DFT results

nickel silicide (Ni3Si4) (No. 12) was studied in r2SCAN, where its shear modulus equals 82.1 GPa, its Young's modulus equals 213 GPa, its Poisson ratio equals 0.30, its density equals 5.48 g/cm³, its hydrostatic bulk modulus equals 171 GPa and its universal anisotropy index equals 0.36.

sodium lithium manganese arsenide (Na2LiMnAs2) (No. 72) was studied in r2SCAN, where its quadrupole coupling size (Li) equals 0.049 MHz, its highest NQR line (Li) equals 0.026 MHz, its field gradient Vzz (Mn) equals -1.23 ×10²¹ V/m², its field gradient's asymmetry (Mn) equals 0.30, its quadrupole coupling size (Mn) equals 9.84 MHz and its highest NQR line (Mn) equals 2.90 MHz.

samarium iron oxide (Sm3Fe5O12) (No. 230) was studied in r2SCAN+U, where its site moments without 4f moments (O) equals 0.07 μB.

Within r2SCAN, the La-Ir-Cu compound La4Ir3Cu (No. 25) is found to have an elastic constant (C44) of 34.3 GPa, an elastic constant (C55) of 15.5 GPa and an elastic constant (C66) of 22.6 GPa.

AgSc5S8 (F-43m) was studied in r2SCAN, where its elastic constant (C11) equals 97.3 GPa, its elastic constant (C12) equals 65.3 GPa and its elastic constant (C44) equals 30.0 GPa.

Within r2SCAN, Ca6Al2NF (No. 225) is found to have a mean Bader charge (Ca) of 1.31 e, a mean Bader charge (Al) of -2.43 e, a mean Bader charge (N) of -2.04 e and a mean Bader charge (F) of -0.94 e.

Within r2SCAN+rVV10, ordered Sr0.5Ca0.5S (No. 123) is found to have a mean electron effective mass of 0.43 m_e.

the Ru-Pd-Al compound Ru3PdAl4 (No. 47) was studied in r2SCAN, where its mean Bader charge (Ru) equals -2.20 e, its mean Bader charge (Pd) equals -1.54 e and its mean Bader charge (Al) equals 2.04 e.

Within r2SCAN+U, La2Cu(SeO3)4 (P21/c) is found to have a calculated band gap of 2.53 eV.

thorium americium oxide (ThAm2O6) (No. 164) was studied in r2SCAN, where its electrons per atom (filled shells, Am 5f) equals 5.9, its band centre from the Fermi level (filled shells, Am 5f) equals -1.38 eV, its electrons per atom (filled shells, O 2p) equals 4.7 and its band centre from the Fermi level (filled shells, O 2p) equals -3.18 eV.

Within r2SCAN, the Ca-Mg-In compound Ca3Mg2In4 (No. 12) is found to have a unscreened plasma energy of free electrons of 3.04 eV, a least unscreened plasma energy over polarisations of 2.77 eV, a lowest plasmon of 11.23 eV, a plasmonic quality −ε1/ε2 at 633 nm of 0.39, a sunlight absorbed by an opaque piece of 38 % and a daylight through a 10 nm film of 23 %.

cesium actinium uranium selenide (Cs3AcU2Se6) (No. 12) was studied in r2SCAN+rVV10, where its mean Bader charge (Cs) equals 0.77 e, its mean Bader charge (Ac) equals 1.98 e, its mean Bader charge (U) equals 1.85 e and its mean Bader charge (Se) equals -1.33 e.

Within r2SCAN, the Ba-Mg-Ga compound Ba2Mg3Ga2 (No. 12) is found to have a field gradient Vzz (Ba) of 11.7 ×10²¹ V/m², a field gradient's asymmetry (Ba) of 0.65, a quadrupole coupling size (Ba) of 66.9 MHz, a highest NQR line (Ba) of 35.7 MHz, a field gradient Vzz (Ga) of 3.80 ×10²¹ V/m² and a field gradient's asymmetry (Ga) of 0.10.

silver aluminum fluoride (Ag2AlF5) (No. 63) was studied in r2SCAN, where its distance to the next valence band equals 0.16 eV.

Within HSE06, lead ruthenium fluoride (Pb2RuF8) (No. 12) is found to have a calculated least direct gap of 2.56 eV.

Within r2SCAN, the La-Sn compound La5Sn (No. 65) is found to have a states at the Fermi level per eV per atom of its element (La 5d) of 1.16, a states at the Fermi level per eV per atom of its element (La 4f) of 0.13, a states at the Fermi level per eV per atom of its element (Sn 5s) of 0.027 and a states at the Fermi level per eV per atom of its element (Sn 5p) of 0.29.